First-principles data

rearranged form of bare monoclinic HfO2(001), then modified (added HCl: 8.5 per nm²), recoil ejection of HCl from the surface, kick along the outward normal to the group HCl as a whole, which has no covalent bonds to the surface and whose Cl is outermost, 1.06 nm² cell at 0 K by HSE06 on r2SCAN geometries (remark: not checked against measurements) => ΔE for removal of neutral HCl to infinity (all atoms frozen) 0.09 eV
F/Ge(100) at a coverage of 1.6 nm⁻² (substrate initially bare with p(2×2) buckled dimers), recoil ejection of F from the surface, momentum imparted along the outward normal to the topmost atom, F, held to the surface by 1 F-Ge bond, 1.28 nm² surface cell at 0 K by PBEsol on r2SCAN geometries (remark: the same calculation in r2SCAN missed its lab check on differences between elements' cohesive energies) => neutral F removal energy at frozen geometry 5.16 eV